DFT results

With PBE, we obtain for TiMoN2 (11-20) in P-6m2, No. 187 (5.7 Å slab) an electron work function of 3.67 eV.
With optB88-vdW, we obtain for InSn (010) in C2/m, No. 12 (6.6 Å slab) an electron work function of 4.17 eV.
With PBE, we obtain for CsCl-type LiAg (110) in Pm-3m, No. 221 (4.4 Å slab) an electron work function of 3.39 eV.
Calculations on ZrSiC2 (010) in Pmc21, No. 26 (12.5 Å slab) with PBE yield an electron work function of 3.34 eV.
With PBE, we obtain for HfZrNbN3 (11-20) in P3m1, No. 156 (4.8 Å slab) an electron work function of 3.54 eV.
With PBE, we obtain for TaWSi4 (100) in C2/m, No. 12 (4.0 Å slab) an electron work function of 4.44 eV.
With PBEsol, we obtain for HfTi3 (100) in Imm2, No. 44 (7.5 Å slab) an electron work function of 3.27 eV.
Calculations on AuSn2Sb2 (001) in C2/c, No. 15 (6.5 Å slab) with PBEsol yield an electron work function of 4.37 eV.